HfZrO4 [Pc, No. 7], Si_{Hf}–O_{i} pair, polar orthorhombic phase, Hf and Zr in alternate (001) planes, charge -1, spin 1/2, about C1 symmetry, nucleus: Zr with 8 O at 2.10 to 2.39 Å, 2.14 Å from the atom with the most spin / r²SCAN on HSE06 geometries (remark: this charge is never the stable one) / Voronoi atomic spin population ρ -0.013 electrons
slab of Pca2_1 Hf0.5Zr0.5O2(111) in contact on both sides with the (111) surface of short-circuited iridium electrodes, 6 cation planes thick, ordered alloy, fcc Ir strained to fit the film, abrupt single-domain model, polarization counted from cubic fluorite, with 1/2 N added for each outermost cation at its top interface, at the top electrode / LDA on r²SCAN+rVV10 geometries (remark: the same calculation in r2SCAN+rVV10 missed its lab check; includes any change in the interface's bonding) / ferroelectric modulation of the electron barrier height (polarisation away from minus towards the electrode) 0.47 eV
diamond (C), S_{C}–S_{C} pair, charge +2, C3v symmetry, atom: the defect's S with the shorter distance to its nearest C, with 3 C and 1 S as neighbours / RPBE at r²SCAN's lattice / Einstein frequency along the stiffest axis (all other atoms fixed) 730 cm-1
GeH(OH)2-GeH3 germanium cluster model with its Ge-Ge bond oxidized by H2O2 and HF in aqueous solution, 3 extra explicit H2O, preassociated etchant at 1 mol/L, multistep oxidation / ωB97M-V/SMD//B3LYP-D4 (remark: this method missed its lab check) / ΔG of the product complex vs. separated reactants (25 °C) -363.4 kJ mol⁻¹
low quartz (SiO2), S_{O}–Zr_{Si} pair, charge +1, spin 1/2, about C1 symmetry, nucleus: O with 1 Si at 1.61 Å and 1 Zr at 1.90 Å, 2.91 Å from the atom with the most spin / r²SCAN on HSE06 geometries (remark: in a test radical the isotropic part was over 25% off the all-electron value) / ¹⁷O isotropic hyperfine coupling constant -4.53 MHz / uniaxial hyperfine constant b of the oxygen-17 nucleus (A∥ = a + 2b) -3.23 MHz
reaction Ni(CH2CHCH2)(Cp)* → Ni(CH2CHCH2)* + (Cp)* on Si-terminated NiSi2(111) precovered with 5.2 CH2CHCH2 per nm², lateral cell area: 1.15 nm² / RPBE//rev-vdW-DF2 (remark: counts from the reactant's rearranged layer; the top may be too high, as its layer is in a higher form than the reactant's; the search may have missed a lower arrangement of the layer; a lower path may have been missed; only an estimate, as no saddle converged) / TS energy vs. gas-phase reactant 5.54 eV
NbN [P-6m2, No. 187], In_{N} defect, chemical-potential range limited by precipitation of the pure elements or by vacancies forming spontaneously, without other compounds as competing phases / optB86b-vdW on r²SCAN geometries (remark: not checked against measurements) / heat of solution of bulk indium at the Nb-rich limit 9.59 eV / heat of solution of bulk indium at the N-rich limit 12.26 eV
Cr at the Σ11 (113)[1-10] symmetric tilt grain boundary in fcc Rh, one solute atom per 0.84 nm² / r²SCAN (remark: only its sign was checked against measurements) / Rice-Wang change in work of separation per solute atom, solute at its most stable site on either fracture surface (negative if embrittling) -0.10 eV / change in work of separation per unit area (solute at its most stable site on either fracture surface) -0.02 J/m²